Computed values

LaSbTe3 [R3m]; optB86b-vdW; calculated VBM–CBM gap: 0.7 eV
CuInS2 [Cmmm]; DFT-HSE06; calculated VBM–CBM gap: 1.1 eV; vs observed: CuInS2 (phase not stated): band gap 1.45 eV (photocathode material)
monoclinic cobalt nickel silicide (CoNiSi) [C2/m], (310) face; DFT-r2SCAN; surface energy: 1.8 J m-2
tetragonal NbSnBaRbO6 [P4/nmm]; Boltzmann equation in r²SCAN; Wigner coherence term as a fraction of the total lattice thermal conductivity at 300 K (r2SCAN, Boltzmann transport): 5.00 %; lattice thermal conductivity anisotropy ratio κ_max/κ_min at 300 K (BTE, r2SCAN): 1.19; lattice contribution to the thermal conductivity along the least conducting axis at 300 K, calculated by solving the BTE with the r²SCAN functional: 8.94 W/(m K); average phonon linewidth-to-frequency ratio at 300 K from the Boltzmann transport equation with r2SCAN: 1.60 %; average κL (r2SCAN, 300 K): 10.1 W/(m K)
trigonal nickel manganese sulfide (Ni2MnS3) [P-3m1]; the RPA on the rivals' mixture (on r²SCAN's orbitals); RPA energy relative to competing phases: 29 meV/atom
tetragonal yttrium gold telluride (YAuTe2) [P-42_1m], temperature: 600, bands: hse06, carriers: holes, doping: 19; AMSET without the carriers' screening of phonons (r²SCAN's bands fitted to HSE06's, with spin-orbit coupling); S (AMSET, p = 10¹⁹ cm⁻³, T = 600 K): 223 μV/K; maximum p-type power factor at 600 K from AMSET: 9.2 μW/(cm K²); doping-optimised p-type AMSET power factor along the most favourable axis at 600 K: 10.2 μW/(cm K²); AMSET p-type PF_best/PF_worst at 600 K and the optimal doping for the best axis: 1.3; maximum p-type thermoelectric figure of merit at 600 K (assumed κL): 0.26
trigonal lithium yttrium aluminum sulfide (LiY6Al3S14) [P3]; r²SCAN+rVV10; crystallographic density Dx: 3.65 g cm⁻³; E_compound − E_competing phases: 8 meV/atom; cohesive energy (E_coh): 5.44 eV/atom
monoclinic terbium scandium selenide (TbScSe2) [C2/m]; DFT-r2SCAN (remark: 4f moments left out); net spin moment: 0.0 μB per atom
tetragonal AlZnBS4 [I-4]; DFT-r2SCAN; calculated VBM–CBM gap: 3.5 eV
orthorhombic sodium copper oxide (NaCuO) [Cmme], (010) face; DFT-r2SCAN; surface energy: 0.5 J m-2
monoclinic GeN2S2O8F6 [P2_1/c]; DFT-HSE06; calculated direct band gap: 3.80 eV
rhombohedral bismuth copper telluride (BiCuTe2) [R3m], temperature: 300, bands: hse06; Boltzmann transport with scattering in proportion to the density of states (r²SCAN's bands fitted to HSE06's, with spin-orbit coupling); thermoelectric power of the undoped compound at 300 K, with relaxation time inversely proportional to the density of states: -107 μV/K
orthorhombic neodymium tungsten chromium boride (Nd3WCr2B12) [Cmmm], (111) face; DFT-r2SCAN; work function: 3.5 eV
orthorhombic Si3C4 [Pna2_1]; r²SCAN, of the electrons alone, at long wavelengths; optical birefringence: 0.863; refractive index: 3.095
hexagonal sodium zinc oxide (Na6ZnO4) [P6_3mc], (10-10) face; DFT-r2SCAN; surface energy: 0.5 J m-2
TbB2C2 [P4/mbm]; phonons alone in PBEsol, at 300 K; electron λ_mfp(300 K): 11.5 nm